{"compound": "Sc3Ga", "space_group": "Pm-3m", "method": "r2SCAN", "mean atomic volume [Å³/atom]": 20.9}
{"compound": "W2Cr", "space_group": "Cmcm", "method": "MACE-MPA-0 (machine-learned potential)", "compression modulus [GPa]": 332}
{"compound": "V4O2HF7", "space_group": "P1", "method": "PBEsol", "compression modulus [GPa]": 80}
{"compound": "Co2AlSi2", "space_group": "P-3m1", "system": "Cu substituting for Al, 1 in 6", "method": "r2SCAN", "substitution energy [eV]": 1.35}
{"compound": "Na2AuCoO4", "space_group": "Amm2", "system": "(010) surface, 9.0 Å film", "method": "HSE06", "remark": "not the ground state", "computed VBM–CBM gap [eV]": 2.57}
{"compound": "TaSiC2", "space_group": "R3m", "system": "Ta(Si)⁰ center, simulation box of 28 atoms", "method": "rev-vdW-DF2", "electronic density of states near the Fermi level (within about 0.4 eV) [states/eV per atom]": 0.340}
{"compound": "MgLaRu2Ge2", "space_group": "P4mm", "method": "r2SCAN+rVV10", "electronic density of states near the Fermi level (within about 0.4 eV) [states/eV per atom]": 0.390}
{"compound": "Ti4RhBi2", "space_group": "C2/c", "system": "Va(Ti)⁰ center, 28 atoms per supercell, pure elements as reference", "method": "PBEsol", "formation energy [eV]": 1.87}
{"compound": "Sr2Ni3", "space_group": "Cmce", "system": "(110) surface, 6.7 Å film", "method": "r2SCAN", "electronic density of states near the Fermi level (within about 0.4 eV) [states/eV per atom]": 1.037}
{"compound": "CuC4N2H4Cl2", "system": "nanosheet", "method": "HSE12", "E_vac − E_CBM [eV]": 3.73}
{"compound": "MgCd3PdPtCu6", "space_group": "R3m", "method": "PBEsol", "mean atomic volume [Å³/atom]": 14.8}
{"compound": "Mg2MnO3", "space_group": "Immm", "method": "optPBE-vdW", "max. atomic spin moment ms [μ_B]": 4.341}
{"compound": "WMoRu6", "space_group": "P-3m1", "system": "neutral Mo-on-W antisite, 48-atom cell, from the pure elements", "method": "BLYP", "remark": "doubtful: it includes the strain energy of another functional's geometry", "formation energy [eV]": -0.03}
{"compound": "SrYSe2F(100) surface", "space_group": "P4/nmm", "system": "8.1 Å thick layer", "method": "r2SCAN", "IP [eV]": 4.64}
{"compound": "Sr2CaMg3", "space_group": "P4/mmm", "method": "TASK", "electronic density of states near the Fermi level (within about 0.2 eV) [states/eV per atom]": 0.782}
{"compound": "SrGaAlS4", "space_group": "P4/nbm", "method": "HSE06", "computed largest Eg near the Fermi energy [eV]": 3.757, "computed E_LUMO − E_HOMO [eV]": 3.757}